First-principles data

[r²SCAN+rVV10] Ba2RhPt intermetallic (R3m): interband ε2 (0.5 eV) = 4.9, interband ε2 (0.75 eV) = 8.3, interband ε2 (1 eV) = 16, interband ε2 (1.25 eV) = 17, interband ε2 (1.5 eV) = 21, interband ε2 (2 eV) = 14
[r2SCAN] ScMgCu2 intermetallic (P4/mmm): interband ε2 (3 eV) = 9.1, interband ε2 (5 eV) = 7.8
[r2SCAN] PdAu3Al intermetallic (C2/m): interband ε2 (0.5 eV) = 135, interband ε2 (0.75 eV) = 77, interband ε2 (1 eV) = 40, interband ε2 (1.25 eV) = 25, interband ε2 (1.5 eV) = 16, interband ε2 (2 eV) = 11
[r2SCAN] La2AgZn7 intermetallic (P-4m2): interband ε2 (3 eV) = 5.2, interband ε2 (5 eV) = 7.3